Crystal; Symmetry; Theory; Disagreement between the RPA's formation energy and the functional's [eV per atom]
tetragonal β-bismuth trioxide; -; derived from our DFT code (r²SCAN) and from the RPA on formation and cohesion (on r²SCAN's orbitals); 0.015
rutile niobium dioxide; -; derived from our DFT code (r²SCAN) and from the RPA on formation and cohesion (on r²SCAN's orbitals); 0.122
CaNiIn₅; P4/mmm; derived from VASP (r²SCAN) and from the RPA on formation and cohesion (on r²SCAN's orbitals); 0.084
HfZr₂N₄; Cmcm; derived from our DFT code (r²SCAN) and from the RPA on formation and cohesion (on r²SCAN's orbitals); 0.142